We ran harmonic transition-state theory on rev-vdW-DF2 on the reaction Ir(acac)3* → Ir(acac)2* + acac* on Ir(111) precovered with 1.9 acac per nm² (1.61 nm² cell, acac: acetylacetonate) (remark: this method missed its lab check on clean surfaces' barriers; the barrier may be too high, as the path starts above the reactants' lowest state; DFT didn't follow the whole path; may be too fast, as any rise to the separated fragments isn't counted) and found that its log10(k_1/s⁻¹), forward step, T = 200 °C is -12.1, its log10(k_1/s⁻¹), forward step, T = 300 °C is -8.4, its log10(k_1/s⁻¹), forward step, T = 400 °C is -5.8 and its log₁₀ of the reaction probability per gas-surface collision at 300 °C, without blocking by the layer is -19.8.
When the gas-phase oxidative addition of H2O to IrCl(CO)2 to form IrH(OH)Cl(CO)2 is calculated with transition-state theory with Eckart tunneling on CCSD(T)//ωB97X-D3(BJ) (remark: the same calculation in ωB97M-V missed its lab check on rates; may be far slower at low pressure; its basis overbinds saddles with such heavy atoms, so the barrier is probably too low), the log₁₀ of the rate coefficient in cm³ molecule⁻¹ s⁻¹ at 100 °C in the high-pressure limit is -19.3, the log₁₀ of the rate coefficient in cm³ molecule⁻¹ s⁻¹ at 200 °C in the high-pressure limit is -18.2, the log₁₀ of the rate coefficient in cm³ molecule⁻¹ s⁻¹ at 300 °C in the high-pressure limit is -17.4 and the log₁₀ of the rate coefficient in cm³ molecule⁻¹ s⁻¹ at 400 °C in the high-pressure limit is -16.8.
When interstitial H in amorphous Ga2O3 (charge -1, as a hydroxyl whose O is bonded to Ga at 1.94 Å, with the next O 2.0 Å from H) is calculated with DFT-r2SCAN (remark: a learned potential made the glass; this method's wavenumbers just missed their lab check), the ω(O-H), harmonic stretch is 3620 cm⁻¹, the O-H bond length is 0.971 Å and the Bader charge on H is 0.59 e.
We ran r²SCAN+rVV10 on a loss peak (mostly the rock of CH3 bonded to N) in the infrared difference spectrum (after less before, reacting groups only, field normal to the surface, 20 cm-1 line width) of the step NMe2* + H* → HNMe2 (earlier: HNMe2 dissociates at a bond to H) on bare Ru(0001) (1.0 nm² cell) (remark: such values missed their lab check in r2SCAN+rVV10; the product may have lower forms) and found that its vibrational frequency in the harmonic approximation is 1208 cm⁻¹.
When R-type (parallel) bilayer InSe with the stacking sequence AbbA BccB (with -2% biaxial strain applied, stacking notation starts at the bottom, capitals mark anions) is calculated with rev-vdW-DF2 with spin-orbit coupling (remark: not checked against measurements), the highest valence-band energy minus the top-side vacuum energy, at 0.19 of the way from the Γ point to the K point is -5.914 eV, the VBM weight on layer 1 from the bottom is 50 %, the VBM weight on layer 2 from the bottom is 50 %, the CBM energy at the Γ point referenced to the top-surface vacuum level is -4.677 eV, the fraction of the CBM state localized on layer 1 from the bottom is 49 % and the fraction of the CBM state localized on layer 2 from the bottom is 51 %.
We ran r²SCAN+rVV10 on the band of the torsion of OH2 bonded to Zr (3 modes per cell) on hydroxylated monoclinic ZrO2(-111), with 2.3 terminal OH, 2.3 bridging OH and 2.3 H2O per nm² (1.3 nm² cell) (remark: not checked against measurements) and found that its out-of-plane IR intensity per cell is 37 km/mol.
When dissociative electron capture by gaseous HfCl3(NH2) to form the HfCl3⁻ anion and neutral NH2 is calculated with r²SCAN-D4//ωB97X-D3(BJ) (remark: not checked against measurements), the minimum energy thermochemically required for the reaction at 0 K is 3.39 eV.
When randomly placed interstitial N atoms in ruthenium aluminide (space group No. 221) (2.8 defects per 100 lattice sites, static lattice, directionally averaged) is calculated with LDA + Kubo-Greenwood on PBEsol geometries (remark: not checked against measurements), the ρ_res is 11.1 μΩ·cm and the specific residual resistivity of the defects ρ_0/c is 3.9 μΩ cm per % of sites.
When a rearranged form of amorphous Al2O3 with OH, after adsorbing 0.9 HF per nm² (1.11 nm² cell) is calculated with r²SCAN+rVV10 (remark: a rebuilt layer, which a real surface needn't reach; from a provisional projection; one patch of a glass that a learned potential made), the initial mean ICOHP of intact O–Al backbonds, surface O later bonded to 1 added H is -4.74 eV and the mean ICOHP of the intact O–Al back bonds after modification, for surface O bonded to 1 added H is -5.06 eV.
We ran scalar-relativistic CCSD(T) on an isolated pair of neutral Rb and Sr atoms (lowest electronic state found, head-on collision, by centre-of-mass energy) (remark: not checked against measurements) and found that its r_min at 1000 eV is 0.633 Å.
When gaseous SiMe3(NHMe) (name: trimethyl(methylamino)silane) is calculated with binary-encounter-Bethe (BEB) theory on Hartree-Fock orbitals with an ωB97M-V threshold (remark: not checked against measurements), the maximum of the total ionization cross section σ_ion(E) for electron collisions is 17.1 Å² and the electron energy at the peak of the ionisation cross section is 73 eV.
When the reaction SiHCl3(g) → SiCl3* + H* (dissociative adsorption) at two top atoms that surface each other across a trough (bare Si and bare Si) on H-covered Si(110) surface, apart from the reacting sites (lateral cell area of 1.25 nm²) is calculated with RPBE//r²SCAN+rVV10 (remark: not checked against measurements), the adsorption energy prior to reaction, negative for binding is 0.28 eV and the ΔE_rxn from the separated reactants to the product is -1.52 eV.
When the gas-phase ion-pair formation e⁻ + GeMe2I2 → GeMe2I⁺ + I⁻ + e⁻ is calculated with PBE0-D3(BJ)//ωB97X-D3(BJ) (remark: not checked against measurements), the minimum energy thermochemically required for the reaction at 0 K is 6.72 eV.
When the gas-phase oxidative addition Co(CO)3 + Si2H6 → Co(SiH3)2(CO)3 is calculated with PBE0-D3(BJ)//ωB97X-D3(BJ) (remark: the same calculation in ωB97M-V missed its lab check on activation energies), the activation enthalpy at 298 K relative to the separated reactants on the doublet surface is -28.7 kJ mol⁻¹.
We ran LC-ωPBE-D3(BJ)/SMD//B3LYP-D4 on Si–Si hydrolysis of Si(SiH3)2(OH)-SiH3 (silicon cluster model, aqueous, H3PO4-assisted) (microsolvated by 3 extra waters, 1 mol/L etchant, associative route, not the most favorable path found) (remark: this method missed its lab check; a structure keeps a stray imaginary mode) and found that its Δ‡G at 25 °C (greatest increase from the reactants or any preceding local minimum) is 137.1 kJ mol⁻¹.
We ran harmonic transition-state theory on optB88-vdW//rev-vdW-DF2 on CH3C(CH3)NC(CH3)(O)O(ads) → CH3C(CH3)N(ads) + CH3C(O)O(ads) on Cu(111) (remark: the same calculation in rev-vdW-DF2 missed its lab check on barriers) and found that its log10(k_1/s⁻¹), forward step, T = 200 °C is 10.4, its log10(k_1/s⁻¹), forward step, T = 300 °C is 10.8, its log10(k_1/s⁻¹), forward step, T = 400 °C is 11.1 and its log10 of the reverse reaction rate per site in s⁻¹ at unit coverages and 300 °C is -2.7.